rhombohedral Tl4HoTm3S8 in R-3m, no. 166 / r²SCAN+rVV10 shifted to the HSE06 gap / refractive index at 589 nm (across c) 2.72 / refractive index at 589 nm (along c) 2.84
trigonal CsAu3Te2 in P-3m1, no. 164 / r²SCAN shifted to the HSE06 gap + SOC / refractive index at 589 nm (across c) 3.01 / refractive index at 589 nm (along c) 3.08
triclinic Na3VO2(HIO6)·5H2O in P-1, no. 2 / r²SCAN+rVV10 shifted to the HSE06 gap / refractive index at 589 nm (at 35° from c) 1.69 / refractive index at 589 nm (at 9° from b) 1.70 / refractive index at 589 nm (at 27° from a) 1.75
monoclinic Cs2NpO2Se2 in C2/m, no. 12 / r²SCAN+rVV10 shifted to the HSE06 gap / refractive index at 589 nm (at 17° from a) 2.04 / refractive index at 589 nm (at 12° from c) 2.60 / refractive index at 589 nm (along b) 4.59
rhombohedral ordered Cd0.8Zn0.2Se in R3m, no. 160 / r²SCAN+rVV10 shifted to the HSE06 gap / refractive index at 589 nm (across c) 2.69 / refractive index at 589 nm (along c) 2.74
rhombohedral Cs3La3CeS8 in R-3m, no. 166 / r²SCAN+rVV10 shifted to the HSE06 gap / refractive index at 589 nm (across c) 2.29 / refractive index at 589 nm (along c) 2.09
monoclinic NaBiSnS3 in P2_1/m, no. 11 / r²SCAN shifted to the HSE06 gap + SOC / refractive index at 589 nm (at 4° from a) 3.41 / refractive index at 589 nm (nearly perpendicular to the ab plane) 3.60 / refractive index at 589 nm (along b) 3.86
triclinic C26H36B10O8 in P-1, no. 2 / r²SCAN+rVV10 shifted to the HSE06 gap / refractive index at 589 nm (at 26° from a) 1.62 / refractive index at 589 nm (at 35° from b) 1.87 / refractive index at 589 nm (at 24° from c) 1.89